Simulation summary

At the r²SCAN+rVV10 level, Ca3In2O6 (I4/mmm) (fixed Sr3In2O6 cell) shows a calculated minimum direct band gap of 2.204 eV.
At the PBEsol level, Co3Pt2Ni3 (R3m) shows a ρ_calc of 12.98 g cm⁻³, a mean nearest-neighbor separation of 2.466 angstrom, a unit-cell parameter a of 2.586 angstrom, a c of 49.26 angstrom and an average of the 12 shortest interatomic distances from the Co site of 2.525 angstrom.
At the PBEsol level, Zr3Ir2Cu (Cmmm) (-3% [001] uniaxial strain) shows an atomic volume of 17.1 Å3/atom.
According to TPSSh, MnSe (P-3m1) has a calculated band gap of 1.99 eV. When MnSe (NaCl type, Fm-3m) is measured, the band gap is 2.5 eV.
According to HSE06, Hf4ZrVN4 (Cm) has an atomic volume of 13.3 Å3/atom.
According to PBEsol, CdSc4Ir2 (R-3m) has an atomic volume of 19.3 Å3/atom.
According to PBEsol+SOC, ReCoIn (I4mm) has an electronic density of states near the Fermi level (within about 0.2 eV) of 0.955 states/eV per atom, a max. atomic spin moment m_s of 0.311 μ_B and a largest absolute orbital contribution to an atom's magnetic moment of 0.022 μ_B.
According to PBEsol, VPd5Si (P4/mmm) (remark: without LO-TO splitting) has an ω_max(Γ) of 374 cm^-1.
According to GAM, CaPdSi2Ge (I4mm) (remark: doubtful: it relaxed to a cell whose proportions differ from the given one's by over 8%) has an atomic volume of 17.8 Å3/atom.
At the PBEsol level, SrAuSn2 (Cmcm) shows a formation energy of -0.60 eV per atom.
According to r2SCAN, AgSnBi2Te4 (P2/m) (at p = 2 GPa) has an atomic volume of 30.1 Å3/atom.
According to PBEsol, CrHf2NbN4 (C2/m) (on the lattice of CrTi2NbN4) has a mean nearest-neighbor separation of 2.065 angstrom and an average of the 6 shortest interatomic distances from the Hf site of 2.139 angstrom.
According to LDA, hcp magnesium (P63/mmc) (+3% (0001) biaxial strain) (remark: doubtful: the k-mesh, or the interpolation on it, may be too coarse) has a lowest zone-center optical phonon frequency (negative if imaginary) of 132.1 cm^-1.
According to HLE17, CuO2F (C2221) (-2% (001) biaxial strain) has an electronic density of states near the Fermi level (within about 0.2 eV) of 0.190 states/eV per atom.
According to LDA, BaAg2SiS3Se (Cmm2) has a hole effective mass (harmonic mean over directions) of 0.502 m_0.
According to r2SCAN, Hf3TaSiGe (Aem2) has an atomic volume of 18.1 Å3/atom.